Formula & System & Theory & Remark & Result \\
\hline
atomic H on the Si-terminated MnP-type RhSi(011) surface & axes b < a < c, 1.3 H atoms/nm², most stable site & rev-vdW-DF2 & - & largest displacement of a host atom 0.12 Å; strain energy of the host lattice 0.12 eV \\
transition state for diffusion of C into the stepped Ir(211) surface & C coverage 1.4 atoms/nm², between the most stable subsurface sites at depths of up to 2.15 Å and 2.15–4.3 Å & rev-vdW-DF2 & - & largest displacement of a host atom 0.32 Å; strain energy of the host lattice 1.89 eV \\
subsurface interstitial N under the Ru(10-10) surface & 1.4 N atoms/nm², most stable site up to 2.15 Å deep & rev-vdW-DF2 & - & largest displacement of a host atom 0.90 Å; strain energy of the host lattice 1.80 eV \\
subsurface interstitial N under the Al/Sc-terminated Al3Sc(111) surface & the most weakly bound atom of an adsorbed layer of 4.6 N atoms/nm² (4 per cell), with the others left on the surface, most stable site up to 2.15 Å deep & rev-vdW-DF2 & - & largest displacement of a host atom (in the cell, from all its N atoms together) 0.97 Å; strain energy of the host lattice (in the cell, from all its N atoms together) 1.21 eV \\
surface-bound S atom on a slab of CoSi(100) with Co and Si in the top layer & S at its most stable site, 1.3 atoms/nm² & rev-vdW-DF2 & - & largest displacement of a host atom 0.24 Å; strain energy of the host lattice 0.30 eV \\
atomic O on the Si-terminated Mo3Si(110) surface & the most weakly bound atom of an adsorbed layer of 4.4 O atoms/nm² (3 per cell), with the others left on the surface, most stable site & rev-vdW-DF2 & - & largest displacement of a host atom (in the cell, from all its O atoms together) 0.22 Å; strain energy of the host lattice (in the cell, from all its O atoms together) 0.48 eV \\
subsurface Cl interstitial in IrAl(110) (Al/Ir termination) & Cl in its lowest-energy position at 2.15–4.3 Å depth, 2.0 atoms nm⁻² & rev-vdW-DF2 & a whole plane shifted sideways, so it may depend on the slab's size & largest displacement of a host atom 0.78 Å; strain energy of the host lattice 4.91 eV \\
F absorbed interstitially just under the Al-terminated (001) surface of CuAl$_{2}$ (θ phase) & least tightly bound of 4 adsorbed F per cell (5.5 per nm²), incorporated at its most favorable site up to 2.15 Å into the slab, with the others kept on the surface & rev-vdW-DF2 & - & largest displacement of a host atom (in the cell, from all its F atoms together) 0.65 Å; strain energy of the host lattice (in the cell, from all its F atoms together) 1.38 eV \\
subsurface interstitial H under the Ni-terminated δ-Ni2Si(100) surface & axes b < a < c, 1.9 H atoms/nm², most stable site 2.15 to 4.3 Å deep & rev-vdW-DF2 & - & largest displacement of a host atom 0.15 Å; strain energy of the host lattice 0.13 eV \\
transition state for diffusion of H into the Ru/Si-terminated CsCl-type RuSi(110) surface & H coverage 1.4 atoms/nm², between the most stable subsurface sites at depths of up to 2.15 Å and 2.15–4.3 Å & rev-vdW-DF2 & - & largest displacement of a host atom 0.22 Å; strain energy of the host lattice 0.47 eV \\
atomic H on the Pd(100) surface & 1.6 H atoms/nm², most stable site & rev-vdW-DF2 & - & largest displacement of a host atom 0.05 Å; strain energy of the host lattice 0.01 eV \\
Cu(100) with subsurface interstitial N & N: 1.7 at./nm², strongest-binding site ≤ 2.15 Å deep & rev-vdW-DF2 & - & largest displacement of a host atom 0.31 Å; strain energy of the host lattice 0.54 eV \\